PBE predicts that orthorhombic NiAuSn8 in C222 (+4.5% [001] uniaxial strain) (remark: doubtful) has a strain energy of 12.62 meV/atom.